Crystal & Space group & measured & Method & Bulk modulus [GPa] \\
\hline
OsSi & Pm-3m & - & LDA & 323 \\
LaAl5 & P6/mmm & - & r2SCAN+rVV10 & 78 \\
NaC$_{6}$H$_{3}$O$_{5}$N$_{2}$·H$_{2}$O & C2, monoclinic & - & r2SCAN+rVV10 & 25 \\
BaCuO$_{2}$ & Cmcm, orthorhombic & BaCuO2 (Im-3m): bulk modulus 114 GPa & r2SCAN & 80 \\